Computed values

1. CuRhIr₂ [Pmm2]: r²SCAN volumetric mass density 16.93 g/cc, ⟨dNN⟩ 2.639 Å, a-axis length 2.705 Å, unit-cell edge length b 3.753 Å, c 5.322 Å, average nearest-neighbor distance at the 12-coordinate Cu site 2.668 Å
2. ZrNbAl4 [F-43m]: r²SCAN volumetric mass density 4.860 g/cc, ⟨dNN⟩ 2.751 Å, a-axis length 7.363 Å, average nearest-neighbor distance at the 16-coordinate Zr site 3.086 Å
3. Cu3AgCl4 [I-42m]: HSE06 volumetric mass density 4.181 g/cc, ⟨dNN⟩ 2.393 Å, a-axis length 5.612 Å, c 11.11 Å, average nearest-neighbor distance at the 4-coordinate Cu site 2.367 Å
4. CaMgSn2O6 [R3]: r²SCAN volumetric mass density 5.395 g/cc, ⟨dNN⟩ 2.072 Å, a-axis length 5.404 Å, c 14.52 Å, mean interatomic distance between calcium and its 6 nearest neighbouring atoms 2.354 Å, mean interatomic distance between magnesium and its 6 nearest neighbouring atoms 2.153 Å
5. HgCdCs₄Br₂ [Amm2]: r²SCAN volumetric mass density 4.026 g/cc, ⟨dNN⟩ 3.451 Å, a-axis length 5.211 Å, unit-cell edge length b 5.269 Å, c 30.17 Å, mean interatomic distance between mercury and its 2 nearest neighbouring atoms 2.922 Å
6. Mo₃Ti₂Nb [Amm2]: r²SCAN volumetric mass density 8.167 g/cc, ⟨dNN⟩ 2.675 Å, a-axis length 3.167 Å, unit-cell edge length b 4.607 Å, c 13.28 Å, mean first-shell distance at the Ti site 2.881 Å
7. ZnCd₂CaO₄ [Imma]: r²SCAN volumetric mass density 6.611 g/cc, ⟨dNN⟩ 2.251 Å, a-axis length 6.439 Å, unit-cell edge length b 6.605 Å, c 9.313 Å, average nearest-neighbor distance at the 6-coordinate Ca site 2.315 Å
8. NbScMg₂O₆ [Fm3̄m]: HSE06 volumetric mass density 3.791 g/cc, ⟨dNN⟩ 2.118 Å, a-axis length 7.910 Å, average nearest-neighbor distance at the 12-coordinate Mg site 2.797 Å
9. LaLiNaCsI₆ [R3]: r²SCAN volumetric mass density 4.042 g/cc, ⟨dNN⟩ 3.167 Å, a-axis length 8.182 Å, c 22.60 Å, mean interatomic distance between sodium and its 6 nearest neighbouring atoms 3.259 Å, mean interatomic distance between lithium and its 6 nearest neighbouring atoms 3.091 Å
10. RaSe₂ [C2/c]: r²SCAN volumetric mass density 5.838 g/cc, ⟨dNN⟩ 2.738 Å, a-axis length 10.01 Å, unit-cell edge length b 5.086 Å, c 9.699 Å, angle between the a and c axes of the conventional cell 117.7 °
11. MnRuPdAl [F-43m]: PBEsol (remark: not the ground state) volumetric mass density 8.907 g/cc, ⟨dNN⟩ 2.597 Å, a-axis length 5.998 Å, average nearest-neighbor distance at the 8-coordinate Pd site 2.597 Å
12. Li2PbGeSe2S2 [Fmm2]: HSE06 volumetric mass density 4.799 g/cc, ⟨dNN⟩ 2.432 Å, a-axis length 9.315 Å, unit-cell edge length b 9.573 Å, c 8.005 Å, mean interatomic distance between selenium and its 3 nearest neighbouring atoms 2.482 Å